Simulation summary

Ga2SeTe2, two-dimensional crystal, at the lattice parameters of Sb2SeTe2 | RPBE | work function: 5.34 eV
Ti4Se4TeS3, two-dimensional crystal | DFT (PBE) (remark: doubtful) | work function: 5.25 eV